{"compound": "Bi2SnO5", "space_group": "Cmc21, orthorhombic", "method": "evGW@r²SCAN", "median optical transition energy [eV]": 8.238}
{"compound": "Sb2STe2", "space_group": "Pm, monoclinic", "method": "HSE06+D3", "conduction-band effective mass [m_e]": 0.14}
{"compound": "AuSn2 (001)", "space_group": "C2/c, monoclinic", "system": "4.3 Å slab", "method": "r²SCAN+SOC", "electron work function [eV]": 4.2}
{"compound": "Ti13Ni2 (010)", "space_group": "P-1, triclinic", "system": "12.8 Å slab", "method": "r²SCAN+rVV10", "density of states N(E) averaged over approximately EF ± 0.2 eV [states/eV per atom]": 1.143}